First-principles data

r2SCAN run on cubic NiW2 [Fm-3m] finished: electronic density of states near the Fermi level (within about 0.2 eV) = 1.149 states/eV per atom, average Fermi velocity = 4.069 10⁵ m/s
PBEsol run on Zn3In [Pm-3m] finished: electronic density of states near the Fermi level (within about 0.2 eV) = 0.299 states/eV per atom, average Fermi velocity = 15.59 10⁵ m/s
r2SCAN run on tetragonal niobium disilicide [I4/mmm], constrained to the WSi2 lattice finished: electronic density of states near the Fermi level (within about 0.2 eV) = 0.288 states/eV per atom, average Fermi velocity = 7.371 10⁵ m/s
revPBE run on Ga2Al2N3P [Pmm2] finished: electronic density of states near the Fermi level (within about 0.2 eV) = 0.042 states/eV per atom
rSCAN run on tetragonal ZrAu2 [I4/mmm] finished: electronic density of states near the Fermi level (within about 0.2 eV) = 0.530 states/eV per atom, average Fermi velocity = 2.515 10⁵ m/s
PBEsol run on cubic yttrium [Fm-3m], under an applied pressure of 6 GPa finished: electronic density of states near the Fermi level (within about 0.2 eV) = 1.255 states/eV per atom, enthalpy relative to hcp = -0.460 meV per atom
PBE run on rhombohedral Sc2Y [R-3m] finished: electronic density of states near the Fermi level (within about 0.2 eV) = 1.650 states/eV per atom, average Fermi velocity = 2.180 10⁵ m/s
PBEsol run on MgAg2In [Fm-3m], -4.5% uniaxial strain along [111], other dimensions held (remark: doubtful: the k-mesh, or the interpolation on it, may be too coarse) finished: electronic density of states near the Fermi level (within about 0.2 eV) = 0.201 states/eV per atom, average Fermi velocity = 13.93 10⁵ m/s
PBEsol run on orthorhombic MnCoPtNi [Pmmm], +3% biaxial strain in (001), no Poisson relaxation (remark: doubtful) finished: electronic density of states near the Fermi level (within about 0.2 eV) = 1.205 states/eV per atom, spin polarization near E_F = -16.14 %, E_strain = 16.52 meV per atom, mean in-plane stress (negative in compression) = 8.491 GPa
PBEsol run on orthorhombic cobalt monoboride [Pnma], +2.4% axial strain along [010] at fixed cross-section (remark: doubtful) finished: electronic density of states near the Fermi level (within about 0.2 eV) = 0.201 states/eV per atom
PBEsol run on orthorhombic Nb2CN [Imm2] finished: electronic density of states near the Fermi level (within about 0.2 eV) = 0.517 states/eV per atom, average Fermi velocity = 3.402 10⁵ m/s
LDA run on cubic AgCdSb [F-43m] finished: electronic density of states near the Fermi level (within about 0.2 eV) = 0.305 states/eV per atom, average Fermi velocity = 9.446 10⁵ m/s